DFT results

[ωB97M-V/SMD//B3LYP-D4 with no outer waters] aqueous conversion of [Co(C3H2O4)(H2O)4] (octahedral, quartet, ligand bound by 2 carboxyl O) to [Co(C3H2O4)(H2O)5] (octahedral, quartet, ligand bound by 1 carboxyl O), balanced by liquid water; ligand, in any protonation state: malonate (remark: not checked against measurements): ΔG⦵ at 25 °C = 20.3 kJ mol⁻¹
[LC-ωPBE-D3(BJ)/SMD//B3LYP-D4 with no outer waters] aqueous conversion of [Ga(C3H6NO2)(H2O)4]²⁺ (octahedral, singlet, ligand bound by 1 amine N and 1 carboxyl O) to [Ga(C3H7NO2)(OH)(H2O)3]²⁺ (octahedral, singlet, ligand bound by 2 carboxyl O, protonated at amine N), balanced by liquid water; ligand, in any protonation state: L-alaninate (remark: not checked against measurements): ΔG⦵ at 25 °C = 20.2 kJ mol⁻¹
[PBE0-D3(BJ)/SMD//B3LYP-D4 with no outer waters] aqueous conversion of [TaO(C2H4NO2)2(OH)(H2O)] (distorted pentagonal bipyramidal, singlet, ligand bound by 2 amine N and 2 carboxyl O) to [TaO(C2H4NO2)2(OH)] (octahedral, singlet, ligand bound by 2 amine N and 2 carboxyl O), balanced by liquid water; ligand, in any protonation state: glycinate (remark: not checked against measurements): ΔG⦵ at 25 °C = 7.6 kJ mol⁻¹
[LC-ωPBE-D3(BJ)/SMD//B3LYP-D4 with no outer waters] aqueous conversion of [SiF3(OH)(H2O)] (trigonal bipyramidal, singlet) to [SiF3(OH)] (tetrahedral, singlet), stoichiometry completed with H₂O(l) (remark: not checked against measurements): ΔG⦵ at 25 °C = -13.1 kJ mol⁻¹